First-principles data

Crystal; System; Theory; Remark; Thermodynamic threshold (T = 0 K) [eV]
dissociative electron ionisation of an isolated CF3CH2OH molecule into CF3⁺, neutral CH2OH and 2 outgoing electrons; parent molecule: 2,2,2-trifluoroethanol; r2SCAN-D4//ωB97X-D3(BJ); -; 12.84
the gas-phase ion-pair formation e⁻ + InCl2(StBu) → InCl(StBu)⁺ + Cl⁻ + e⁻; -; B2GP-PLYP-D3(BJ)//ωB97X-D3(BJ); not checked against measurements; 7.27
gas-phase dissociative ionization e⁻ + TaCl2(NMe2) → TaCl(NMe2) + Cl⁺ + 2 e⁻; -; CCSD(T)//ωB97X-D3(BJ); "not checked against measurements; a ground state's spin is unsure"; 17.71
the gas-phase dissociative electron attachment e⁻ + MoCp2(OH)2 → MoCp2(OH)⁻ + OH; -; r2SCAN-D4//ωB97X-D3(BJ); not checked against measurements; 2.34
gas-phase dissociative ionization e⁻ + Hacac → CH3C(OH)CHCO⁺ + CH3 + 2 e⁻; parent molecule: acetylacetone (enol); PBE0-D3(BJ)//ωB97X-D3(BJ); -; 10.04
dissociative electron attachment to gas-phase SFBr yielding SF⁻ + Br; -; ωB97M-V//ωB97X-D3(BJ); not checked against measurements; 0.02
gas-phase dissociative electron attachment e⁻ + YCp → Y + Cp⁻; -; CCSD(T)//ωB97X-D3(BJ); "not checked against measurements; a ground state's spin is unsure; an atom's spin-orbit lowering may be too small"; 2.45
gas-phase ion-pair formation e⁻ + HfEt → Hf⁺ + C2H5⁻ + e⁻; -; r2SCAN-D4//ωB97X-D3(BJ); "not checked against measurements; an atom's spin-orbit lowering may be too small"; 9.60
gas-phase dissociative ionization e⁻ + SnCl3(OMe) → SnCl2(OMe)⁺ + Cl + 2 e⁻; -; r2SCAN-D4//ωB97X-D3(BJ); not checked against measurements; 11.89
the gas-phase dissociative electron attachment e⁻ + AlBr3(PMe3) → AlBr3⁻ + PMe3; -; r2SCAN-D4//ωB97X-D3(BJ); not checked against measurements; -0.01
dipolar dissociation (DD) channel e⁻ + CFBr → Br⁻ + [CF]⁺ + e⁻ (gas phase); -; r2SCAN-D4//ωB97X-D3(BJ); not checked against measurements; 8.96
the gas-phase dissociative electron attachment e⁻ + Ir(hfac)(C2H4)2 → Ir(hfac)(C2H4)⁻ + C2H4; hfac: hexafluoroacetylacetonato; r2SCAN-D4//ωB97X-D3(BJ); not checked against measurements; 0.28